Computed values

HSE06 predicts that the Ge_C–O_C complex in cubic diamond (C) has a spin magnetic moment in the +2 charge state of 0 Bohr magnetons, a spin magnetic moment in the +1 charge state of 1 Bohr magnetons, a spin magnetic moment in the 0 charge state of 0 Bohr magnetons, a spin magnetic moment in the -1 charge state of 1 Bohr magnetons and a spin magnetic moment in the -2 charge state of 0 Bohr magnetons. r2SCAN predicts that the Al_Ga–Al_Ga complex in InGaZnO4 [P2/m, monoclinic] (ordered alloy structure) has a minimum energy found with respect to the nearest pair for charge 0 and defect–defect distance 4.51 Å of 0.00 eV and a minimum energy found with respect to the nearest pair for charge 0 and defect–defect distance 4.61 Å of 0.00 eV.